Computed values

| compound | space group | method | remark | result |
|---|---|---|---|---|
| K2ZrAs2S6 | P-3, No. 147 | r2SCAN+rVV10 shifted to the HSE06 gap | - | long-wavelength refractive index 2.49; high-frequency relative permittivity 6.21; n(589 nm) 2.81; birefringence Δn at long wavelengths 0.377; birefringence Δn at 589 nm 0.612; direct absorption onset at α = 1 μm⁻¹ 2.68 eV |
| Sr2YPt9 | R-3m, No. 166 | DFT-r2SCAN | - | CIELAB lightness L* 82; redness (a*) 0.00; colour coordinate b* 4; C*ab 4 |
| filled skutterudite LaFe4Sb12 | - | DFT-r2SCAN | - | density of states at the Fermi level with spin-orbit coupling 0.24 per eV per atom |
| Rb2CuCl2F2 | I4/mmm, No. 139 | r2SCAN+U | - | Vzz(Rb) 3.70 ×10²¹ V/m²; Rb-site field-gradient asymmetry parameter 0.00; magnitude of e²qQ/h at the Rb site 11.9 MHz; highest Rb NQR frequency 5.97 MHz; Vzz(Cu) 23.3 ×10²¹ V/m²; Cu-site field-gradient asymmetry parameter 0.00 |
| WCoRuIr | Pmmm, No. 47 | DFT-r2SCAN | - | worst-axis ρ0λ 20.2 ×10⁻¹⁶ Ω m² |
| Ba2LuWO6 | R-3m, No. 166 | r2SCAN+U | - | cell volume per atom 14.6 Å^3/atom |
| PmGaTeO6 | P-31c, No. 163 | r2SCAN shifted to the HSE06 gap | 4f levels left out | direct absorption onset at α = 1 μm⁻¹ 5.64 eV; computed offset of the absorption onset above the band gap 0.36 eV; direct absorption onset at α = 10 μm⁻¹ 6.04 eV; α_dir(589 nm) 0.00 per μm; maximum theoretical PV efficiency for a 0.5-micrometer-thick absorber (direct absorption only) 0.0 % |
| CsRbAgBi | P21/m, No. 11 | r2SCAN with spin–orbit coupling | - | spin-orbit-induced spin splitting in the valence band 0.00 meV; spin-splitting parameter α of the valence band 0.00 eV Å; spin-splitting energy ΔE (CB) 0.00 meV; spin-splitting strength α in the conduction band 0.00 eV Å |
| Mg4CoIn | Immm, No. 71 | DFT-r2SCAN | - | maximum sphere-projected spin moment 1.40 Bohr magnetons |
| Co5FeO12 | C2/m, No. 12 | r2SCAN+U+rVV10 | - | cell volume per atom 9.9 Å^3/atom |
| Ge3As2P | C2/m | r2SCAN+rVV10 | - | bulk modulus divided by modulus of rigidity 1.33; longitudinal wave velocity 3.74 km s⁻¹; S-wave velocity VS 2.29 km s⁻¹; Debye-averaged speed of sound 2.53 km s⁻¹; Debye temperature 265 K; κph,min 0.57 W m-1 K-1 |
| CrNbN | P4/nmm | DFT-r2SCAN | - | Drude plasma energy ħΩ_p 4.81 eV; vF,rms 5.05 ×10⁵ m/s; ρ·λ 11.9 ×10⁻¹⁶ Ω m²; minimum plasma energy ħω_p 0.84 eV; largest intraband plasma frequency 5.87 eV; resistivity scaling figure of merit ρλ for the best axis 8.01 ×10⁻¹⁶ Ω m² |
| VO2(IO3) | Cc, No. 9 | r2SCAN+rVV10 | - | electron effective mass m* 1.70 m0 |
| La2Pt6GeB | I4mm, No. 107 | DFT-r2SCAN | - | cell volume per atom 18.2 Å^3/atom |
| PtTi3N2 | P63/mmc, No. 194 | DFT-r2SCAN | - | E_form -1.58 eV atom⁻¹ |
| V4Cr2C3S3 | C2/c, No. 15 | DFT-r2SCAN | - | net spin moment 0.00 μ_B/atom |